Simulation summary

At the r2SCAN level, Fe substituting for Ni in Rb2CdNiF6 (space group Fm-3m) (1 in 4) (remark: not the ground state) shows an a-axis lattice constant of 8.491 Å, an average distance from the dopant site to its 6 nearest neighbors of 2.035 Å and a relative change in volume per atom of 1.016 %.

According to r2SCAN, Cd substituting for Ag (next to 12 Ag) in NiAg7 (space group Fm-3m) (substituted fraction x = 1/28) has an a-axis lattice constant of 8.078 Å, an average distance from the dopant site to its 12 nearest neighbors of 2.869 Å and a relative change in volume per atom of 0.533 %.